PBEsol run on Sn6InCuAu4 (R3, #146) finished: N(E) within ~0.4 eV of EF = 0.387 states/eV per atom
PBEsol run on tetragonal GeP (I4mm, #107), neutral V_P center, periodic cell with 32 atoms finished: N(E) within ~0.4 eV of EF = 0.264 states/eV per atom
r2SCAN+rVV10+SOC run on Al9CuNiPt4 (Cm, #8), neutral V_Al center (site 1 of 9), periodic cell with 45 atoms finished: N(E) within ~0.4 eV of EF = 0.431 states/eV per atom
PBEsol run on Cr2W3N5 (P-6m2, #187), Ti_W center (site 2 of 2), 1 out of 12 finished: N(E) within ~0.4 eV of EF = 0.638 states/eV per atom
r2SCAN+SOC run on Sn3Ge7Si2 (P3m1), Sb substituting for Sn (next to 1 Ge and 3 Sn), 1 in 9 finished: N(E) within ~0.4 eV of EF = 0.203 states/eV per atom
mBEEF run on Rh3ScB4 (P63/m, #176), neutral V_Sc center, periodic cell with 32 atoms finished: N(E) within ~0.4 eV of EF = 0.262 states/eV per atom
HSE06 run on AuRh2Zr2 (P4/mbm, #127), Nb_Zr center, 1 out of 12 finished: N(E) within ~0.4 eV of EF = 0.488 states/eV per atom
WC run on TaWC (P-3m1), Nb substituting for Ta (site 2 of 2), 25% Nb finished: N(E) within ~0.4 eV of EF = 0.362 states/eV per atom
r2SCAN run on BiCu2O4 (C2/c, #15), Sb_Bi center, 1 out of 4 finished: N(E) within ~0.4 eV of EF = 0.220 states/eV per atom, DOS spin polarization near EF = 41.28 %, total magnetization of the cell = 5.935 μB, maximum site-projected spin moment = 0.599 μB
r2SCAN+D3(BJ) run on Cu5Sc6Mg (Cmmm, #65) finished: N(E) within ~0.4 eV of EF = 0.739 states/eV per atom
LDA run on Al12Mo2NbTi (I4/mmm, #139), neutral Nb_Al center (next to 8 Al, 2 Mo, 1 Nb and 1 Ti), periodic cell with 32 atoms finished: N(E) within ~0.4 eV of EF = 0.425 states/eV per atom
r2SCAN run on Al2CuNiPt2 (R3m, #160), neutral V_Al center (site 1 of 2), periodic cell with 24 atoms finished: N(E) within ~0.4 eV of EF = 0.572 states/eV per atom